With HSE, we obtain for Cu3Ni (space group Pm-3m) a formation energy of 0.1 eV atom⁻¹. With HSE, we obtain for L12 GaFe3 (+1.5% shear strain between [001] and [110]) (remark: without LO-TO splitting) an ω_max(Γ) of 300 cm^-1. With MACE-MPA-0 (machine-learned potential), we obtain for TiAs (space group P-6m2) a lowest q = 0 optical phonon frequency ν_opt (minus sign if imaginary) of 190.6 cm^-1. With r²SCAN, we obtain for SrSnHgO2Cl2 (space group Cm) a directionally averaged hole effective mass (harmonic mean) of 1.854 m0, a polycrystalline shear modulus in the Voigt-Reuss-Hill approximation of 16.39 GPa, a VRH Young's modulus of 42.99 GPa, a VRH Poisson's ratio of 0.312 and a polycrystalline longitudinal sound velocity of 3.268 km s⁻¹. With DD-RSH-CAM, we obtain for GeSeH2 (space group Cm) a calculated lowest direct bandgap of 3.700 eV. With r2SCAN+D3(BJ)-ATM, we obtain for Be2PN3 (space group Cmc21) (+1.5% uniaxial strain along [001]) a static k value of 9. With r2SCAN0, we obtain for Ga2SiSe (space group I-42d) (-0.5% biaxial strain in the (100) plane) a calculated band gap of 2.6 eV. Calculations on HHgOF (space group Pnma) with rMGGAC yield a directionally averaged hole effective mass (harmonic mean) of 1.485 m0. Calculations on cubic perovskite SrSiO3 with AM05 yield a calculated lowest direct bandgap of 3.627 eV. With GGA-PBEsol, we obtain for PdTiGe (space group P-62m) (+3.6% biaxial strain in the (0001) plane) a lowest q = 0 optical phonon frequency ν_opt (minus sign if imaginary) of 71.86 cm^-1. Calculations on In3SbS3 (space group Cm) with r²SCAN yield a unit cell dimension a of 14.42 Å, a lattice parameter b of 4.197 Å, a lattice parameter c of 7.354 Å, a ρ of 4.284 g/cm^3, a mean NN distance of 2.505 Å and a lattice parameter β (conventional cell) of 101.5 deg. With SOGGA, we obtain for monoclinic NbAlO4 (space group C2/m) (-2% biaxial strain in the (001) plane) an E_strained − E_unstrained of 12.60 meV per atom and an average of the two in-plane principal stresses (tension taken as positive) of -8.480 GPa.